{"compound": "SOCl2 on Si(111) whose top Si atoms each carry one H", "system": "coverage 0.87 per nm², reacted: split into SOCl (on Si) and Cl (on Si), 1 S-Cl bond opened", "method": "HSE06-D3//r²SCAN+rVV10", "remark": "not checked against measurements; other products may be lower", "reactive adsorption energy E_ads vs. gas-phase adsorbate (more negative = stronger binding) [eV]": -1.07}